Within r²SCAN, Re4V3N5 (P-6m2, No. 187) is found to have a density ρ of 13.42 g cm⁻³, a decomposition energy ΔEd (compound minus competing phases) of 26 meV atom⁻¹, a crystal binding energy relative to isolated atoms of 6.39 eV/atom and an electronic density of states at the Fermi level N(EF) of 0.26 per eV per atom.
CdHgTe2 (I-42d, No. 122) was studied in r2SCAN+rVV10, where its bulk elastic modulus equals 43 GPa.
A neutral oxygen monovacancy in Sc7CuO12 (R-3, No. 148) was studied in r²SCAN, where its total magnetic moment change ΔM upon vacancy formation equals -2 Bohr magnetons.
Within r2SCAN+rVV10, TiInCuS4 (P4122, No. 91) is found to have a shear modulus of 36 GPa and an E of 96 GPa.
Within r2SCAN+rVV10, Ga2Te2S (Cc, No. 9) is found to have a ΔEf of -0.51 eV/atom.
Ag32O16N15S8Cl (P1, No. 1) was studied in r2SCANh, where its mean atomic volume equals 15.4 Å^3/atom.
Al2Zn2Se5 (P21, No. 4) was studied in r²SCAN, where its density ρ equals 4.43 g cm⁻³, its decomposition energy ΔEd (compound minus competing phases) equals 52 meV atom⁻¹ and its crystal binding energy relative to isolated atoms equals 3.44 eV/atom.
Within r²SCAN, GdAg24InAl6F48 (P1) is found to have a ΔEf of -2.23 eV/atom.
The (01-15) surface plane of Al2Sc2C3 (R-3m, No. 166) was studied in r²SCAN, where its surface energy equals 1.66 J m-2.
The (010) surface of Ag2Nb2MoO8F2 (Aem2) was studied in HSE06, with the vacuum from r2SCAN+rVV10, where its IP_HSE06 equals 9.34 eV and its depth of the HSE06 conduction band edge below the vacuum level at the most stable surface equals 6.72 eV.
The (21-31) surface plane of Al3Ga5GeO14 (R3, No. 146) was studied in r²SCAN, where its surface energy equals 1.51 J m-2.
Ga2Hg3S6 (C2, No. 5) was studied in DD-r2SCANH with spin-orbit coupling, where its calculated bandgap equals 2.03 eV.